Calculated properties

According to r²SCAN, hydrogen replacing phosphorus (H(P)) in zinc blende InP (relaxed off-site H configuration, +2 charge state) has an on-site spring constant k_min of hydrogen in the most compliant direction of 1.2 eV/Å², an on-site IFC of H (intermediate axis) of 1.6 eV/Å² and an on-site spring constant k_max of hydrogen in the direction of greatest stiffness of 2.2 eV/Å².
At the r²SCAN level, the hydrogen interstitial (H(i)) in periclase (MgO) (charge state -1) shows a H self-force constant (same in all directions) of 11.0 eV/Å².
According to r²SCAN, hydrogen replacing oxygen (H(O)) in alpha-Al2O3 (R-3c) (charge state +1) has an on-site spring constant k_min of hydrogen in the most compliant direction of 3.5 eV/Å², an on-site IFC of H (intermediate axis) of 4.7 eV/Å² and an on-site spring constant k_max of hydrogen in the direction of greatest stiffness of 6.0 eV/Å².
At the PBEsol level, hydrogen replacing oxygen (H(O)) in α-Ga2O3 (charge state +1) shows an on-site spring constant k_min of hydrogen in the most compliant direction of 2.2 eV/Å², an on-site IFC of H (intermediate axis) of 3.2 eV/Å² and an on-site spring constant k_max of hydrogen in the direction of greatest stiffness of 4.8 eV/Å².
According to PBEsol, hydrogen replacing oxygen (H(O)) in monoclinic ZrO2 (three-coordinate oxygen site, defect charge +1) has an on-site spring constant k_min of hydrogen in the most compliant direction of 1.7 eV/Å², an on-site IFC of H (intermediate axis) of 4.3 eV/Å² and an on-site spring constant k_max of hydrogen in the direction of greatest stiffness of 6.5 eV/Å².
At the PBEsol level, the hydrogen interstitial (H(i)) in wurtzite BeO (charge state -1) shows an on-site spring constant k_min of hydrogen in the most compliant direction of 9.5 eV/Å², an on-site IFC of H (intermediate axis) of 14.5 eV/Å² and an on-site spring constant k_max of hydrogen in the direction of greatest stiffness of 14.5 eV/Å².